Computed values

With r2SCAN, we obtain for Sc3Pt7Si4 (space group #12) a ΔH_f of -1.12 eV per atom.
Calculations on Y2Ir3Ge4 (space group #64) with r2SCAN yield a ΔH_f of -0.80 eV per atom.
With r2SCAN, we obtain for Y2Ni4Ge3P (space group P4mm) a ΔH_f of -0.82 eV per atom.
With r²SCAN+rVV10, we obtain for C12H16Br2CuN4O2 (space group #2) a ΔH_f of -0.18 eV per atom.
With r²SCAN+rVV10, we obtain for CeHoH2I4 (space group P-6m2) a ΔH_f of -1.39 eV per atom.
Calculations on La2RhPt (space group #11) with r2SCAN yield a ΔH_f of -1.03 eV per atom.
Calculations on ZrCrB4 (space group #55) with r2SCAN yield a ΔH_f of -0.72 eV per atom.
With r2SCAN, we obtain for Sc13Hf2 (space group #2) a ΔH_f of 0.09 eV per atom.
With r2SCAN, we obtain for YScRuPt (space group #99) a ΔH_f of -0.92 eV per atom.
Calculations on MgRh2Ir (space group #65) with r2SCAN yield a ΔH_f of -0.26 eV per atom.
With r2SCAN, we obtain for ScIr2Ga (space group #225) a ΔH_f of -0.87 eV per atom.
With r²SCAN+rVV10, we obtain for Ba2MgPuS5 (space group #36) a ΔH_f of -2.08 eV per atom.
Calculations on TiV (space group P21/m) with r2SCAN yield a ΔH_f of 0.04 eV per atom.
With r²SCAN+rVV10, we obtain for TlInSn2Cl8 (space group #2) a ΔH_f of -1.28 eV per atom.
Calculations on AgInGa5 (space group P4/mmm) with r2SCAN yield a ΔH_f of 0.11 eV per atom.
Calculations on Y3Pt2Ge4 (space group #12) with r2SCAN yield a ΔH_f of -1.05 eV per atom.